According to HSE06, InGa2P2Sb [Imm2] (uniaxial strain ∥ [010]: -2.25%, transverse dimensions constant) (remark: without LO-TO splitting) has a highest phonon wavenumber at q = 0 (without LO–TO splitting) of 349 cm-1. According to PBEsol, Sr2OIBr [Ima2] has an average ε∞ of 3.796 and a polarization-averaged long-wavelength refractive index of 1.948. According to HSE06, PdTe2 [Pnnm] (at the lattice parameters of NiTe2) (remark: without LO-TO splitting) has a highest phonon wavenumber at q = 0 (without LO–TO splitting) of 202 cm-1. According to PBEsol, Pt3Au2 [P-3m1] has a DOS within ~0.2 eV of EF of 0.964 states/eV per atom, a polycrystalline shear modulus in the Voigt-Reuss-Hill approximation of 48.51 GPa, an E_VRH of 136.3 GPa, an elastic constant C11 of 361.3 GPa, an elastic constant C12 of 200.1 GPa and an elastic constant C13 of 178.3 GPa. According to r2SCAN+D3(BJ), Na2Li2Cl3Br [P4/mmm] has a formation enthalpy of -2.06 eV per atom. At the PBEsol level, Pb6S5 [C2/m] ((001)-plane biaxial strain: -1%) shows a min. optical phonon freq. at Γ (imag. as negative) of 34.26 cm-1. At the r²SCAN level, BaScAgS2Se [Cmcm] shows an effective mass of electrons of 0.95 m₀. According to GFN1-xTB (tight binding), SnGe [P3m1] ((11-20)-plane biaxial strain: +0.75%) has a V/N of 28.5 Å³ per atom.